Simulation summary

Within r2SCAN with the RPA's correction, a neutral nitrogen vacancy in Ti2SiN (space group P6_3/mmc) is found to have an energy of a vacancy of N with the RPA's correction of 3.84 eV.
Pb16Ti7GeO32 (space group Cm) was studied in r2SCANh, where its volume equals 17.8 Å³/atom.
Within DFT (r2SCAN), Mg6Sn2Ge (space group P-3m1) is found to have a net magnetic moment of 0.00 μB/atom.
Hf2Zr2C3 (space group C2/c) was studied in DFT (r2SCAN), where its density equals 9.33 g/cm³, its energy above competing phases equals 1 meV/atom, its cohesive energy equals 7.67 eV/atom and its states at Fermi level equals 0.26 per eV per atom.
a (001)-oriented SrRuO4 surface (space group I4_1/a) was studied in RPBE (remark: relaxed again to a volume 10% larger than its try's), where its adsorption energy of H by RPBE equals -0.815 eV.
Within DFT (r2SCAN), Mg3BiSb (space group P3m1) is found to have a formation energy of -0.40 eV/atom.
Ta6V3Ni3C2 (space group Imm2) was studied in DFT (r2SCAN), where its formation energy equals -0.44 eV/atom.
Sc4GeTe4 (space group C2/m) was studied in r2SCAN+rVV10, where its density equals 5.30 g/cm³, its energy above competing phases equals 3 meV/atom, its cohesive energy equals 4.78 eV/atom and its states at Fermi level equals 0.09 per eV per atom.
Within DFT (r2SCAN), zinc at an interstitial site in Co3Pt5 (space group Cmmm) (remark: with one Co atom pushed out of its site) is found to have a voltage for one added Zn atom of -0.77 V and a volume that one added Zn atom takes up of 14.3 Å³.
Within DFT (r2SCAN), V2Fe3Pt3 (space group P4/mmm) (remark: the magnetic order is undecided) is found to have a net magnetic moment of 0.00 μB/atom.
a (12-1)-oriented W11Al4 surface (space group P-1) was studied in DFT (r2SCAN), where its surface energy equals 2.88 J/m2.
Zr2Fe2Ni5 (space group C2/m) was studied in DFT (r2SCAN), where its net magnetic moment equals 0.67 μB/atom.
The (100) facet of NaSr2Ge3O8(OH) (space group P-1) was studied in DFT (r2SCAN), where its surface energy equals 0.60 J/m2.
a (100)-oriented Mn5Fe3 surface (space group Cmmm) was studied in DFT (r2SCAN), where its surface energy equals 2.13 J/m2.
AlSiTe (space group R-3m) was studied in hybrid DFT (HSE06), where its calculated band gap equals 1.35 eV.
U2Tc (space group Cmmm) was studied in r2SCAN+rVV10, where its density equals 17.20 g/cm³, its energy above competing phases equals 144 meV/atom, its cohesive energy equals 6.18 eV/atom and its states at Fermi level equals 1.55 per eV per atom.
Within DFT (r2SCAN), Pd6PtCu (space group Fm-3m) is found to have a volume of 14.6 Å³/atom.
Within DFT (LDA), Cu2ScO4 (space group C2/c) (compare: mixture) is found to have a calculated band gap in LDA of 0.00 eV.
GaRuO4 (space group P2_1/c) was studied in DFT (r2SCAN), where its shear modulus equals 97 GPa and its Young's modulus equals 256 GPa.
Within r2SCAN+rVV10, InSiS3 (space group P1) is found to have a volume of 23.5 Å³/atom.
Within DFT (r2SCAN), warwickite-type MgGaO(BO3) is found to have a density of 4.27 g/cm³, an energy above competing phases of -4 meV/atom and a cohesive energy of 5.71 eV/atom.
A neutral palladium vacancy in CsCl-type ScPd was studied in DFT (r2SCAN), where its change of the net moment by a vacancy equals 0.00 μB.
Experimentally, ZrSiO4 (I41/amd) has an electronic permittivity of 3.84 (zircon, above 10^12 Hz). Within DFT (r2SCAN), zirconium orthosilicate (space group I4_1/amd) is found to have an electronic permittivity of 3.88, a lowest optical vibration at Γ of 138 cm⁻¹ and a highest vibration at Γ, with the longitudinal shift of 1100 cm⁻¹.
Within hybrid DFT (HSE06), Y15Ag16InSe32 (space group P1) is found to have a volume of 25.0 Å³/atom.